Task: estimate the DFT-PBEsol result for H at the Σ11 (113)[1-10] symmetric tilt grain boundary in fcc Cu (solute coverage 1.18 atoms/nm²) (remark: the same calculation in r2SCAN missed its lab check).
Answer: energy change on moving the solute from its most stable bulk Cu site to the most stable segregation site (negative if bound) -0.10 eV